With PBEsol on HSE06 bands+SOC, we obtain for Mg₂Na₂AsSb (No. 99) an isotropically averaged electron mobility μ_e at 300 K of 244.0 cm²/(V s), a basal-plane electron mobility at 300 K of 257.6 cm²/(V s), a c-axis electron mobility at 300 K of 216.9 cm²/(V s), an orientation-averaged mobility of holes at 300 K of 52.80 cm²/(V s), a mobility of holes parallel to the basal plane at T = 300 K of 68.89 cm²/(V s) and a hole mobility μ_h along [001] at 300 K of 20.61 cm²/(V s). With PBEsol on HSE06 bands+SOC, we obtain for AlAgS₂ (No. 166) ((0001) plane strained biaxially by -1%) an isotropically averaged electron mobility μ_e at 300 K of 197.3 cm²/(V s), an average electron mobility in the strained plane at 300 K of 197.1 cm²/(V s), an electron mobility perpendicular to the strained plane at 300 K of 197.7 cm²/(V s), an orientation-averaged mobility of holes at 300 K of 33.48 cm²/(V s), a ⟨μ_h⟩ in the strained plane (300 K) of 39.13 cm²/(V s) and a hole mobility μ_h normal to the plane of strain at 300 K of 22.18 cm²/(V s). Calculations on AlGaNAs (No. 9) with PBEsol on HSE06 bands+SOC yield an isotropically averaged electron mobility μ_e at 300 K of 1465 cm²/(V s) and an orientation-averaged mobility of holes at 300 K of 13.90 cm²/(V s). With PBEsol on HSE06 bands+SOC, we obtain for cubic ZnS ((111) plane strained biaxially by +1%) an isotropically averaged electron mobility μ_e at 300 K of 422.3 cm²/(V s), an average electron mobility in the strained plane at 300 K of 427.1 cm²/(V s), an electron mobility perpendicular to the strained plane at 300 K of 412.6 cm²/(V s), an orientation-averaged mobility of holes at 300 K of 55.33 cm²/(V s), a ⟨μ_h⟩ in the strained plane (300 K) of 29.10 cm²/(V s) and a hole mobility μ_h normal to the plane of strain at 300 K of 107.8 cm²/(V s). When ZnS (cubic, -43m, F-43m) is measured, the electron mobility is 165 cm²/(V s) (300 K, undoped). When unstrained ZnS (β, zincblende, F-43m) is measured, the hole mobility is 10 cm²/(V s). Calculations on GaInSSe (No. 160) with PBEsol on HSE06 bands+SOC yield an isotropically averaged electron mobility μ_e at 300 K of 590.2 cm²/(V s), a basal-plane electron mobility at 300 K of 551.4 cm²/(V s), a c-axis electron mobility at 300 K of 667.8 cm²/(V s), an average electron mobility in the strained plane at 300 K of 551.4 cm²/(V s), an electron mobility perpendicular to the strained plane at 300 K of 667.8 cm²/(V s) and an orientation-averaged mobility of holes at 300 K of 79.25 cm²/(V s). With PBEsol on HSE06 bands+SOC, we obtain for half-Heusler CdLiP an isotropically averaged electron mobility μ_e at 300 K of 1228 cm²/(V s) and an orientation-averaged mobility of holes at 300 K of 125.7 cm²/(V s). With PBEsol on HSE06 bands+SOC, we obtain for GaInN₂ (No. 115) ((100) plane strained biaxially by +2%) an isotropically averaged electron mobility μ_e at 300 K of 3368 cm²/(V s), an average electron mobility in the strained plane at 300 K of 3314 cm²/(V s), an electron mobility perpendicular to the strained plane at 300 K of 3474 cm²/(V s), an orientation-averaged mobility of holes at 300 K of 181.0 cm²/(V s), a ⟨μ_h⟩ in the strained plane (300 K) of 58.91 cm²/(V s) and a hole mobility μ_h normal to the plane of strain at 300 K of 425.2 cm²/(V s). Calculations on Al₂InN₃ (No. 164) (uniaxial strain ε = +1.6% along [11-20]) with PBEsol on HSE06 bands+SOC yield an isotropically averaged electron mobility μ_e at 300 K of 454.4 cm²/(V s), a longitudinal electron mobility (parallel to stress, 300 K) of 485.9 cm²/(V s), an average electron mobility perpendicular to the stress at 300 K of 438.6 cm²/(V s), an orientation-averaged mobility of holes at 300 K of 66.73 cm²/(V s), a 300 K mobility of holes in the loading direction of 19.69 cm²/(V s) and a 300 K mobility of holes averaged over directions perpendicular to the stress of 90.25 cm²/(V s).